Simulation summary

crystal  theory  formation energy from the elements [eV atom⁻¹]
perovskite TcCaO3  r2SCAN  -2.4